Calculated properties

With r²SCAN+rVV10, we obtain for polar Pca2₁ Hf$_{0.5}$Zr$_{0.5}$O$_2$ with cation-site fractions of 6.25% Sr and 12.5% Nb (stress-free, one quasi-random Hf13Zr13Nb4Sr2O64 cell) a mean Z* of Nb of 6.19 e, a mean Z* of Hf of 5.32 e, a mean Z* of Zr of 5.37 e, a mean Z* of Sr of 2.65 e and a mean Z* of O of -2.64 e.